Crystal & Symmetry & Case & Method & Remark & Computed band gap Eg [eV] & measured \\
\hline
AlSiCN & P3m1, #156 & +3% biaxial strain in the (11-20) plane, other dimensions held & HSE12s & - & 4.14 & - \\
VB4 & Immm & - & DFT (r2SCAN) & - & 0.00 & - \\
Cs2O8IBr & I-4m2, #119 & - & sX-LDA & - & 5.25 & - \\
Mg2GeO4 & P-3m1, #164 & - & hybrid DFT (HSE06) & - & 5.41 & Mg2GeO4 (spinel, Fd-3m): optical gap 5.1 eV (film, spectroscopic ellipsometry) \\
SrAs3 & C2/m & on the lattice of BaAs3 & HISS+SOC & doubtful & 0.40 & - \\
LiGeSb & P63mc, #186 & - & DFT (PBEsol) & - & 0.00 & - \\
KICl2 & P63/mmc, #194 & - & DD-RSH-CAM & - & 5.41 & - \\
In3Ga2Al2P7 & R3m & - & DFT (r2SCAN) & - & 1.45 & - \\
LiPtAl2 & Fm-3m, #225 & - & DFT (r2SCAN) & - & 0.00 & - \\
BeZnI4 & I222, #23 & - & HISS+SOC & - & 4.28 & - \\
Y2IrPdC & P4/mmm, #123 & - & hybrid DFT (HSE06) & - & 0.00 & - \\
NbW & P4/nmm & - & hybrid DFT (HSE06) & - & 0.00 & - \\